Crystal	Method	Remark	Adsorption energy at the step's foot, from the free atom (negative if bound) [eV]
single Rh adatom at an Co-substituted B-type step of Rh(111), with every second edge atom replaced by Co	RPBE	the same calculation in r2SCAN+rVV10 missed its lab check on metal adatoms; the added element's arrangement is assumed	-4.446
a single Ir adatom at a B step (with a triangular microfacet), with Sb in every second site of its edge, of Ir(111)	r2SCAN+rVV10	this method missed its lab check on metal adatoms; the adatom is metastable, as it's lower once it enters or rearranges the surface; the added element's arrangement is assumed	-6.234
single Cu adatom at an Sb-substituted close-packed step of Cu(100), with every second edge atom replaced by Sb	RPBE	the same calculation in r2SCAN+rVV10 missed its lab check on metal adatoms; the adatom is metastable, as it's lower once it enters or rearranges the surface; the added element's arrangement is assumed	-2.685
single Mo adatom at an Cu-substituted close-packed step of Mo(110), with every second edge atom replaced by Cu	RPBE	the same calculation in r2SCAN+rVV10 missed its lab check on metal adatoms; the adatom is metastable, as it's lower once it enters or rearranges the surface; the added element's arrangement is assumed	-5.177
single Ru atom adsorbed at a close-packed step of W(110)	PBEsol	the same calculation in r2SCAN+rVV10 missed its lab check on metal adatoms	-7.793
single molybdenum adatom at the B-type step edge, with its triangular microfacet, on platinum (111)	RPBE	the same calculation in r2SCAN+rVV10 missed its lab check on metal adatoms; the adatom is metastable, as it's lower once it enters or rearranges the surface; the program warned about an electronic state	-5.012
a single Al adatom at an A step (with a square microfacet), with Co in every second site of its edge, of Al(111)	PBEsol	the same calculation in r2SCAN+rVV10 missed its lab check on metal adatoms; the adatom is metastable, as it's lower once it enters or rearranges the surface; the clean slab's structure differs between functionals; the added element's arrangement is assumed	-3.416
single W atom adsorbed at a close-packed step of Ag(100)	r2SCAN+rVV10	this method missed its lab check on metal adatoms; the adatom is metastable, as it's lower once it enters or rearranges the surface	-3.228
a single Cu adatom at a close-packed step of fcc Co(100)	r2SCAN+rVV10	this method missed its lab check on metal adatoms	-4.019
isolated Ta adatom on Ru(0001) at an A step (square microfacet)	PBEsol	the same calculation in r2SCAN+rVV10 missed its lab check on metal adatoms	-9.660